compound & space group & functional & result \\
\hline
cubic Ta$_{3}$IrAl$_{2}$C & No. 227 & DFT (r2SCAN) & Ta 5d contribution to N(E$_{F}$) in states per eV per Ta atom 0.46; Ir 5d contribution to N(E$_{F}$) in states per eV per Ir atom 0.41; Al 3p contribution to N(E$_{F}$) in states per eV per Al atom 0.088; C 2p contribution to N(E$_{F}$) in states per eV per C atom 0.081 \\
monoclinic Cs$_{3}$GaO$_{3}$ & No. 12 & r2SCAN shifted to the HSE06 gap & RI (long-wavelength limit) 1.80; optical permittivity ε$_{opt}$ 3.25; real part of the complex refractive index at 589 nm 1.84; birefringence Δn at long wavelengths 0.043; birefringence at 589 nm 0.048; reciprocal dispersive power 31 \\
monoclinic Ca$_{6}$Bi$_{2}$AsP & No. 14 & r2SCAN shifted to the HSE06 gap+SOC & computed absorption threshold measured from the band-gap energy 0.19 eV; absorption threshold for vertical transitions at α = 10 μm⁻¹ 1.85 eV; linear absorption coefficient (direct transitions, 589 nm) 23 per μm; maximum theoretical PV efficiency for a 0.5-micrometer-thick absorber (direct absorption only) 28.9 % \\
ZnMoPoO6 & P21212 & r2SCAN+rVV10 & nearest-neighbour bond length d(Mo–O) 1.73 angstrom; nearest-neighbour bond length d(Zn–O) 2.01 angstrom; nearest-neighbour bond length d(Po–O) 2.03 angstrom \\
rhombohedral dilead trioxide & No. 167 & DFT (r2SCAN) & electron band mass 1.20 mₑ \\
LaScZn10 & Pmmm & DFT (r2SCAN) & ρλ product along the least favorable axis 21.4 ×10⁻¹⁶ Ω m² \\
ScSeCl & P42/mmc & r2SCAN+rVV10 & electron effective mass in the ab plane 1.1 mₑ; electron effective mass along c 0.33 mₑ \\
hexagonal La$_{6}$RhGe$_{2}$ & No. 189 & DFT (r2SCAN) & elastic constant C$_{11}$ 72.0 GPa; elastic constant C$_{12}$ 41.8 GPa; elastic constant C$_{13}$ 43.5 GPa; elastic constant C$_{33}$ 84.8 GPa; elastic constant C$_{44}$ 23.4 GPa \\
orthorhombic EuSi$_{6}$ & No. 63 & DFT (r2SCAN) & elastic constant C$_{44}$ 46.3 GPa; elastic constant C$_{55}$ 65.8 GPa; elastic constant C$_{66}$ 56.2 GPa \\
rhombohedral Mg$_{2}$Au$_{4}$AlSn & No. 166 & DFT (r2SCAN) & nearest-neighbour bond length d(Au–Al) 2.66 angstrom; nearest-neighbour bond length d(Mg–Au) 2.72 angstrom; nearest-neighbour bond length d(Au–Sn) 2.95 angstrom \\
BiB3O6 & Pca21 & DFT (r2SCAN) & n-type DOS effective mass 2.5 mₑ; N$_{C}$ (300 K) 1e+20 cm⁻³; energy difference between the first and second conduction bands 0.00 eV; hole effective mass m$_{h}$* 1.9 mₑ; m$_{h}$* (DOS) 5.3 mₑ; hole effective density of states (Nv) at 300 K 3.1e+20 cm⁻³ \\
SrLa2Zn & P4mm & DFT (r2SCAN) & occupation n_5d per La atom 2.5; centre of gravity of the occupied La 5d states with respect to the Fermi energy -0.92 eV; occupation n_4f per La atom 0.1; centre of gravity of the occupied La 4f states with respect to the Fermi energy -0.64 eV; occupation n_3d per Zn atom 10; centre of gravity of the occupied Zn 3d states with respect to the Fermi energy -7.19 eV \\